Simulation summary

compound  case  method  remark  E$_{B}$(Zr 3d5/2) − E$_{B}$(substrate Zr 3d5/2) [eV]
hydroxyl-covered monoclinic ZrO$_{2}$($\bar{1}$11) with a bridging OH density of 4.5 × 10¹⁴ cm⁻²  surface Zr atom (bonded to 6 O, and to I of the adsorbate; 1.5 Å below the adsorbate-free surface's top heavy atom; one of 2 alike) beside intact adsorbed HfI4, surface concentration Γ = 0.75 nm⁻²  PBEsol ΔSCF on r²SCAN+rVV10 geometries  its lab check passed, but had no case like this; a bond of the surface opens; less sure for a transition metal in a compound  0.07